Computed values

Within optPBE-vdW, TaNbCu2Si4 (space group P4mm) is found to have a volume of 14.4 Å³ per atom.
ruthenium monoboride (space group P63/mmc, No. 194) was studied in HSE06 (remark: doubtful: it includes the strain energy of another functional's geometry), where its ΔE relative to P-6m2 equals 56.73 meV/atom.